Calculated properties

## hexagonal FeSe [P63/mmc]
DFT (PBE) results
density of states within about 0.2 eV of the Fermi level: 1.157 states/eV per atom
mean Fermi velocity: 1.386 10⁵ m/s
largest spin moment on one atom: 2.897 μB

## perovskite KO₃Ta, relaxed from P4/mbm
DFT (PBEsol) results
energy relative to the Pnma structure: -255.8 meV/atom

## FeMnNi₂P₂ [Pmn2₁], (001) biaxial strain, ε = -1%
DFT (PBEsol) results
volume: 10.5 Å³/atom

## As₃Sn₄ [R-3m], ε_[1-100] = +2.4%, uniaxial
DFT (PBEsol) results
mean transverse strain: -0.767 %

## Pd₃Sn [Pmmn], (100) biaxial strain, ε = +0.8%
DFT (PBEsol) results
lattice constant a: 4.556 Å
lattice constant b: 5.759 Å
lattice constant c: 4.820 Å
density: 11.50 g/cm³
mean distance to the nearest neighbour: 2.771 Å
shortest distance from Sn to its first shell of neighbours: 2.771 Å

## Sb2Te3, sheet
DFT (PBEsol) results
ionization potential: 4.94 eV

## Au₃IPRb [P3m1], under +3% shear between [11-20] and [0001]
DFT-LDA results
remark: doubtful: the gap is so narrow that the bands may be crossed or inverted
calculated band gap: 0.04 eV

## VZrC2 [P4/mmm]
DFT-LDA results
density of states within about 0.2 eV of the Fermi level: 0.492 states/eV per atom
mean Fermi velocity: 3.907 10⁵ m/s

## MnCoPt4Al2 [R-3m], at 15 GPa
PET-OMat-S (machine-learned potential) results
volume: 13.5 Å³/atom

## MgO₃Zn₂ [P3m1]
revTPSS results
electron effective mass: 0.19 m_e

## N₂VZr [P-6m2]
PET-OMat-S (machine-learned potential) results
volume: 10.3 Å³/atom

## AgCl₄In [C2/m], (100) biaxial strain, ε = +0.75%
PBE+D3(BJ) results
calculated smallest direct gap: 1.839 eV